First-principles data

AgZn4 (No. 71), (001) facet, thickness t = 6.8 Å by OFR2 => electron work function 4.2 eV
La4CoBi2 (No. 139), (100) facet, thickness t = 9.9 Å by r2SCAN meta-GGA => surface energy per unit area 0.7 J m⁻²
HfTiSi (No. 62), (010) facet, thickness t = 5.5 Å by DFT (PBEsol) => surface energy per unit area 2.4 J m⁻²
Ni4Cu (No. 87), (110) facet, thickness t = 3.9 Å by vdW-DF-cx => electron work function 4.2 eV
Pd5Ni (No. 123), (101) facet, thickness t = 5.3 Å by HISS => density of electronic states g(E) within roughly 0.2 eV on either side of the Fermi level 0.200 states/eV per atom, spin polarization near the Fermi level -14.37 %, highest spin magnetic moment among all atomic sites 1.538 μ_B
Hf2TaSe6 (No. 148) by r2SCAN+D3(BJ) => ΔEf -1.3 eV/atom
Ir2Si (No. 62), (001) facet, thickness t = 3.8 Å by DFT (PBEsol) => theoretical E_gap 0.0 eV
In2Ga2P3As, (11-20)-oriented film, approximately 10 Å thick, indexed in the unit cell of the ordered structure by HISS => theoretical E_gap 2.2 eV
PbO2, (110)-oriented film, with a thickness of about 9 Å by vdW-DF2 => electron affinity (EA) 7.0 eV
AlB2As3 (No. 119), (100) facet, thickness t = 3.5 Å by DFT-LDA => theoretical E_gap 0.6 eV
V3P (No. 223) by optB88-vdW => density of electronic states g(E) within roughly 0.4 eV on either side of the Fermi level 0.842 states/eV per atom
Nb2Rh2InSb (I-42d), neutral Rh-on-In antisite, 24-atom cell, from the pure elements by HSE06 hybrid DFT (remark: doubtful: it includes the strain energy of another functional's geometry) => defect formation energy 2.8 eV
Sr2Pt3InGe4 (No. 115), neutral Pt-on-Ge antisite defect (site 2 of 3), 30-atom supercell, referenced to the pure elements by r2SCAN meta-GGA => defect formation energy 0.6 eV
Zr4CN3 (P-1), Cl substituting for C, 1 in 4 by r2SCAN meta-GGA => density of electronic states g(E) within roughly 0.4 eV on either side of the Fermi level 0.303 states/eV per atom
MgZr2In (No. 123), substitutional Zn on the In site, 1 of 8 replaced by r2SCAN meta-GGA => energy of substitution 0.7 eV
Hf2Co2In, (100)-oriented film, thickness ≈ 7 Å, indices referred to the ordered cell, Ir substituted for the outermost Co by DFT-LDA => density of electronic states g(E) within roughly 0.2 eV on either side of the Fermi level 0.766 states/eV per atom
CaMg8Rh4 (No. 139) by r2SCAN meta-GGA => ΔEf -0.4 eV/atom
Zr4TaNb3N8 (No. 38), neutral Nb vacancy (site 1 of 3), calculated in a cell of 32 atoms by DFT (PBEsol) => density of electronic states g(E) within roughly 0.4 eV on either side of the Fermi level 0.372 states/eV per atom
Sc8Fe2InGa5 (No. 139) by DFT (PBEsol) => density of electronic states g(E) within roughly 0.4 eV on either side of the Fermi level 0.519 states/eV per atom, G_Hill 52.49 GPa, VRH Young's modulus 132.7 GPa, highest Gamma-point phonon wavenumber of the calculated cell 313.0 cm-1, energy of mixing ΔE_mix (reference states: Sc4FeGa3 and Sc4FeIn3, both in space group P4/mmm) 7.550 meV per atom, Poisson's ratio (Hill) 0.264
CsCuF3 (No. 140) by r2SCAN meta-GGA => ΔEf -2.3 eV/atom
Sn2Ge3SeTe4 (No. 44), (100) facet, thickness t = 8.4 Å by SevenNet-0 (machine-learned potential) => surface energy per unit area 0.2 J m⁻²
Pt2NiAg (No. 166) by EAM (force field) => lowest zone-center optical phonon frequency (negative if imaginary) 46.84 cm-1
InGaO2 (No. 166), (11-20) facet, thickness t = 4.5 Å by DFT-LDA => electron affinity (EA) 4.6 eV
La2Sc (No. 155), (10-10) facet, thickness t = 3.6 Å by DFT (PBEsol) => electron work function 2.8 eV